monoclinic hafnium dioxide (space group P2₁/c), S–Sn complex (S_{O}–Sn_{Hf}) by r²SCAN (remark: a level of S_O–Sn_Hf may be missing) -> E_b for S_{O}⁺⁴ + Sn_{Hf}⁰ ⇌ (S_{O}-Sn_{Hf})⁺⁴ (positive = bound) 0.38 eV, E_b for S_{O}⁺² + Sn_{Hf}⁰ ⇌ (S_{O}-Sn_{Hf})⁺² (positive = bound) 0.25 eV, E_b for S_{O}⁰ + Sn_{Hf}⁰ ⇌ (S_{O}-Sn_{Hf})⁰ (positive = bound) 0.67 eV, E_b for S_{O}⁰ + Sn_{Hf}⁻² ⇌ (S_{O}-Sn_{Hf})⁻² (positive = bound) 0.63 eV
hexagonal lanthanum(III) oxide, Ge–O complex (Ge_{La}–Oᵢ) by r²SCAN (remark: some electrons of Ge_La–O_i(-5) may be the host's own; the host may rearrange around Ge_La–O_i(-5)) -> E_b for Ge_{La}⁻³ + Oᵢ⁻² ⇌ (Ge_{La}-Oᵢ)⁻⁵ (positive = bound) -0.14 eV
HfZrO4 (space group Pc), Ga on Hf's site next to Y on Zr's site, an ordered alloy by r²SCAN (remark: Ga_Hf–Y_Zr(-4) can rearrange into a lower defect; some electrons of Ga_Hf–Y_Zr(-4) may be the host's own; the host may rearrange around Ga_Hf–Y_Zr(-4); some electrons of Ga_Hf(-3) may be the host's own; the host may rearrange around Ga_Hf(-3)) -> E_b for Ga_{Hf}⁻³ + Y_{Zr}⁻¹ ⇌ (Ga_{Hf}-Y_{Zr})⁻⁴ (positive = bound) -0.37 eV
CdTe (cadmium(II) telluride), As–vacancy complex (As_{Te}–V_{Cd}) by HSE06 (remark: As_Te–v_Cd can rearrange into a lower defect) -> E_b for As_{Te}⁻¹ + V_{Cd}⁻¹ ⇌ (As_{Te}-V_{Cd})⁻² (positive = bound) 0.15 eV